DFT results

CoCN₂ [P6₃/mmc, no. 194] by r2SCAN meta-GGA => atomic volume 8.8 Å³/atom
ZrPt₂O₆ (zirconium platinum oxide) [P3̄1m, no. 162] by r2SCAN meta-GGA => ΔEf -1.63 eV/atom
NiAs-type IrSb by DFT (PBEsol) => elastic Debye temperature θD 275.1 K
Ta-Hf-W compound Ta₂HfW₃ [Cmmm, no. 65] by MACE-MPA-0 (machine-learned potential) (remark: without LO-TO splitting) => highest-frequency Γ mode without LO–TO splitting 170 cm⁻¹
CdScAu2Si2 [P-6m2] by DFT (PBEsol) => calculated energy gap 0.00 eV
SnPbGe4S2Te4 [Cm], -1.5% biaxial strain in the (001) plane by PET-OMAD-S (machine-learned potential) => lowest zone-centre optic mode frequency (negative when imaginary) 43.65 cm⁻¹
Zr-Ni-Sn compound ZrNi₂Sn [P6₃/mmc, no. 194] by MACE-MPA-0 (machine-learned potential) => elastic stiffness coefficient c44 71.41 GPa, Poisson's ratio (Hill) 0.295, isotropic aggregate VP 5.592 km/s, S-wave velocity of the polycrystalline material 3.018 km/s, elastic Debye temperature θD 397.5 K; vs measured: ZrNi2Sn (Heusler, Fm-3m): Debye temperature 318 K
Fe2RuIn3 [P4/mmm] by SevenNet-l3i5 (machine-learned potential) => atomic volume 16.6 Å³/atom
MnRe₃Ga₄Si₄ (manganese rhenium gallium silicide) [I4mm, no. 107] by SOGGA11 => ΔEf -0.20 eV/atom
Ca₂ZnO₃ (calcium zinc oxide) [Immm, no. 71], cell parameters taken from Sr₂ZnO₃ by HSE06 hybrid DFT => mean distance to the closest neighbouring atom 2.153 Å, ⟨dNN⟩ (Ca site, 7-fold coordination) 2.608 Å
Ca-Au-Zn-Sn compound CaAuZn₂Sn [I4mm, no. 107] by HISS (remark: without LO-TO splitting) => highest-frequency Γ mode without LO–TO splitting 174 cm⁻¹
NbZr₂C (niobium zirconium carbide) [Cmcm, no. 63], (010) in-plane biaxial strain of +3%, no out-of-plane cell relaxation by PET-OMat-S (machine-learned potential) (remark: without LO-TO splitting) => highest-frequency Γ mode without LO–TO splitting 429 cm⁻¹
BaZnSbH [P3m1, no. 156] by MACE-MPA-0+D3(BJ) (machine-learned potential) => B0 46 GPa
MoSiSb [I4mm] by DFT-LDA => calculated energy gap 0.00 eV
chalcopyrite CuAlSe₂, under uniaxial strain of +2.25% in the [110] direction, other dimensions fixed by LC-ωPBE => calculated energy gap 7.07 eV; vs measured: unstrained CuAlSe2 (chalcopyrite, I-42d): band gap 2.67 eV
La-Tl-Al-Ga compound La₆Tl₄AlGa [C2/m, no. 12] by HSE06 hybrid DFT => average DOS within approximately ±0.4 eV of the Fermi level 0.514 states/eV per atom, excess enthalpy over a mechanical mixture of P3̄m1 La₃Tl₂Ga and P3̄m1 La₃Tl₂Al -0.326 meV per atom